Computed values

KScHf2O6 (Amm2) was studied in r²SCAN+rVV10, where its calculated band gap equals 3.91 eV.
rubidium hexafluorostannate (Rb2SnF6) (P-3) (under +3.6% shear between [0001] and [1-100]) was studied in HSE06@PBE, where its calculated band gap equals 7.48 eV.
MgTi4O8 (R-3m) (+1% biaxial strain in the (0001) plane) was studied in GFN1-xTB (tight binding), where its calculated band gap equals 0.00 eV.
Within DFT-PBEsol, a sheet of HfPtSe2Te2 is found to have a calculated band gap of 0.00 eV.
Within PBE+D3(BJ), α-cristobalite silica (P41212) (uniaxial [110] strain of +2%, laterally clamped) is found to have a calculated band gap of 5.48 eV. In the lab, unstrained SiO2 (phase not stated) shows a band gap of 9.0 eV (indirect).
layered hexagonal aluminum nitride (ε_[0001] = -2.4%, uniaxial) was studied in SCAN, where its calculated band gap equals 4.01 eV. Measurements on unstrained AlN (wurtzite, P63mc) find a band gap of 6.23 eV.
A sheet of Bi2SbAsSe3Te3 (+2% biaxial strain in its plane) was studied in hybrid DFT (HSE06), where its calculated band gap equals 0.99 eV.
Within HSE06@PBE, Mo4S5Se3 (Cm) (-3.6% equibiaxial strain in (100)) is found to have a calculated band gap of 1.28 eV.
Within GLLB-SC, LiNbS3 (R-3) (ε_[1-100] = +1.5%, uniaxial) is found to have a calculated band gap of 1.77 eV.
ZrMo3N4 (P2/m) was studied in WC, where its calculated band gap equals 0.00 eV.
CdHgTe2 (P3m1) was studied in DFT (r2SCAN) (remark: doubtful), where its calculated band gap equals 0.18 eV.
Hf4Zr3C3N4 (I4mm) was studied in DFT (LDA), where its calculated band gap equals 0.00 eV.
sodium iodide (NaI) (Pm-3m) was studied in DFT-PBE, where its calculated band gap equals 2.27 eV. In experiments on NaI (phase not stated), the band gap is 5.9 eV (single crystal, direct).
A sheet of NiBr2 (on the lattice of NiCl2) was studied in hybrid DFT (HSE06), where its calculated band gap equals 3.00 eV.
ZrTiSe4 (I-4m2) (+3% uniaxial strain along [100]) was studied in DFT (r2SCAN), where its calculated band gap equals 0.00 eV.
YInF6 (P4/mmm) (-0.75% equibiaxial strain in (110)) was studied in HSE06@PBE, where its calculated band gap equals 6.79 eV.